Simulation summary

| Formula | Space group | System | Method | Remark | Result |
|---|---|---|---|---|---|
| La3Cu3Sb4 | I-43d | - | HSEsol | - | theoretical bandgap 0.51 eV |
| Pb2SnTi3O9 | P4/mmm | - | GGA-PBEsol | - | E_form -2.37 eV per atom |
| InAl11O17 | P63/mmc | +2% biaxial strain in the (10-10) plane, other dimensions held | HSE | - | theoretical lowest direct bandgap 4.846 eV |
| KRhSe2 | R-3m | +2% uniaxial strain along [0001] | GGA-PBEsol | - | atomic volume 22.6 Å^3/atom |
| Li2InBS4 | Fmm2 | - | r2SCAN0 | - | theoretical bandgap 3.82 eV |
| Ca2SnO4 | Pbam | +3% biaxial strain in the (010) plane, other dimensions held | PBEsol+D3(BJ) | - | conduction-band effective mass 0.35 m_e |
| Sc4Se3Te3 | R-3m | - | SevenNet-0 (machine-learned potential) | doubtful: it includes the strain energy of another functional's geometry | E_form -1.46 eV per atom |
| PbHgZn2Se4 | P3m1 | - | HSE | - | theoretical lowest direct bandgap 1.728 eV; harmonic mean of the directional hole effective masses 0.643 m_e |
| LaPdPtGe2 | C2 | - | optB88-vdW | - | electronic density of states near the Fermi level (within about 0.4 eV) 0.530 states/eV per atom |
| Bi3S3O2 | I4/mmm | pressurized to 4 GPa | evGW@r2SCAN | - | theoretical bandgap 0.66 eV |
| MnIrCoGe | F-43m | - | HSE | without LO-TO splitting | highest phonon wavenumber at q = 0 (without LO–TO splitting) 260 cm⁻¹ |
| BaVSe3 | Pm-3m | - | r2SCAN-L | doubtful: it includes the strain energy of another functional's geometry | E_form -1.25 eV per atom |
| Zr8In4Cd3Ga | I4/mmm | -1.5% strain along the [001] axis, no transverse cell relaxation | r²SCAN | - | electronic density of states near the Fermi level (within about 0.4 eV) 0.675 states/eV per atom; strain energy per atom 2.314 meV per atom; uniaxial stress (+ tensile, − compressive) -2.225 GPa |
| Na2SnTe3 | Cmc21 | - | PET-MAD-S 1.6 (machine-learned potential) | - | lowest Γ-point phonon frequency excluding acoustic modes (imaginary reported as negative) 33.18 cm⁻¹ |
| Ag2TeCl6 | R-3 | R3 configuration, 67% heteroatomic pairs | HSE12s | doubtful: it includes the strain energy of another functional's geometry | E_rel (reference: R-3 ordering, 67% unlike pairs) 0.003 meV per atom |
| h-WO3 | P6/mmm | strained +1.12% in shear between [1-100] and [0001] | SOGGA | doubtful | harmonic mean of the directional hole effective masses 1.853 m_e |
| Ca3SO6 | R-3 | - | r²SCAN | - | arithmetic mean of the Voigt and Reuss shear moduli 54.94 GPa; isotropic Young's modulus in the Voigt–Reuss–Hill (VRH) scheme 145.9 GPa; elastic stiffness constant C11 238.4 GPa; elastic stiffness constant C12 96.15 GPa; elastic stiffness constant C13 88.65 GPa |
| Hf2Cu2GaSiAs2 | P-4m2 | - | r²SCAN | - | electronic density of states near the Fermi level (within about 0.2 eV) 0.226 states/eV per atom; arithmetic mean of the Voigt and Reuss shear moduli 74.10 GPa; isotropic Young's modulus in the Voigt–Reuss–Hill (VRH) scheme 187.0 GPa; elastic stiffness constant C11 238.4 GPa; elastic stiffness constant C12 101.0 GPa; elastic stiffness constant C13 89.20 GPa |
| NbWMo | Cmme | pressurized to 16 GPa | LDA | - | electronic density of states near the Fermi level (within about 0.2 eV) 0.488 states/eV per atom |
| PtCu5 | C2/m | - | SevenNet-0 (machine-learned potential) | - | E_form -0.07 eV per atom |
| Ni7Cu2 | P-62m | - | HSE | - | magnetic moment per atom 0.64 Bohr magnetons per atom |
| AgSbF4 | Pmn21 | - | GGA-PBEsol | - | atomic volume 13.7 Å^3/atom |
| SrCa2Al4O9 | R32 | - | GW (G₀W₀@PBE) | - | theoretical lowest direct bandgap 5.109 eV |
| rocksalt GaTe | Fm-3m | uniaxially strained by +0.5% along [110] | HSE | - | electronic density of states near the Fermi level (within about 0.2 eV) 0.388 states/eV per atom; mean carrier speed at the Fermi energy 11.62 10⁵ m/s |